Simulation summary

At the r2SCAN meta-GGA level, F at the Σ9 (221)[1-10] symmetric tilt grain boundary in fcc Ir (substituting on the most compressed Ir site, one solute atom per 0.89 nm²) (remark: this method missed its lab check) shows a segregation energy from a substitutional site in bulk Ir (negative if bound) of -0.43 eV.